First-principles data

CsKNa2Mg4Bi4 in I4mm | LDA (remark: doubtful: it includes the strain energy of another functional's geometry) | E_mix (ref. KNaMg2Bi2 and CsNaMg2Bi2, both P4mm): 9.619 meV per atom